compound & system & method & remark & ZPE-uncorrected reaction energy (electronic energies only) [eV] & thermodynamic driving force as ΔG of reaction at 200 °C, each gas at 1 bar [eV] & thermodynamic driving force as ΔG of reaction at 300 °C, each gas at 1 bar [eV] & thermodynamic driving force as ΔG of reaction at 400 °C, each gas at 1 bar [eV] \\
\hline
reaction Rh(CH2CHCH2)3(g) + 18 N2O(g) → Rh(s) + 9 CO2(g) + 15/2 H2(g) + 18 N2(g) & - & RPBE//rev-vdW-DF2 & this method missed its lab check, putting depositions too far uphill & -42.93 & -55.13 & -57.23 & -59.39 \\
reaction Ti(CH3CH(CH3)O)4(g) + 4 SiHCl3(g) → TiSi2(s) + 2 SiCl4(g) + 4 CH3C(CH3)O(g) + 2 H2(g) + 4 HCl(g) & - & r2SCAN+rVV10//rev-vdW-DF2 & this method missed its lab check, putting depositions too far uphill & 9.32 & 3.79 & 2.80 & 1.81 \\
the reaction 4/3 RhAl(s) + Rh(CH2CHCH2)(CO)2(g) → 2/3 Al2O3(s) + 7/3 Rh(s) + 15/4 C(s) + 5/4 CH4(g) & - & rev-vdW-DF2 & this method missed its lab check, putting depositions too far uphill & -6.98 & -6.38 & -6.26 & -6.13 \\
reaction 1/2 [CoCl2]2(g) + Si3H8(g) → CoSi2(s) + SiCl2(g) + 4 H2(g) & - & rev-vdW-DF2 & this method missed its lab check, putting depositions too far uphill & -2.87 & -4.65 & -4.97 & -5.30 \\
reaction IrF6(g) + (CH3)3CNH2(g) → Ir(s) + CH3CCH(g) + HCN(g) + 6 HF(g) & - & optB88-vdW//rev-vdW-DF2 & this method missed its lab check, putting depositions too far uphill & -0.33 & -5.02 & -5.91 & -6.80 \\
reaction Ru(acac)3(g) + SiH3CH3(g) → RuSi(s) + 2 CH2CCCCH2(g) + 6 CO(g) + 19/2 H2(g) & acac: acetylacetonate & rev-vdW-DF2 & this method missed its lab check, putting depositions too far uphill & 16.11 & 3.18 & 0.98 & -1.24 \\
reaction 1/2 [RuCl2(CO)3]2(g) + HCHO(g) → Ru(s) + 4 CO(g) + 2 HCl(g) & - & optB88-vdW//rev-vdW-DF2 & this method missed its lab check, putting depositions too far uphill & 3.64 & 0.18 & -0.46 & -1.09 \\
reaction 7/12 WSi2(s) + SiH3N(CH3)2(g) → 1/4 Si3N4(s) + 17/12 SiC(s) + 7/12 WC(s) + 9/2 H2(g) & - & optB88-vdW//rev-vdW-DF2 & not checked against measurements & -1.80 & -4.07 & -4.40 & -4.74 \\